Calculated properties

hydroxylated m-HfO₂(001) at a bridging OH coverage of 7.6 nm⁻², surface Hf atom (bonded to 6 O, and to Cl of the adsorbate; 1.1 Å below the adsorbate-free surface's top heavy atom) beside intact adsorbed MoO2Cl2, surface coverage 0.95 nm⁻² / r2SCAN+rVV10 / smallest bond length d(Hf–O) 1.95 Å / max. Hf-O bond distance 2.24 Å / Hf–Cl bond length to the adsorbate 2.93 Å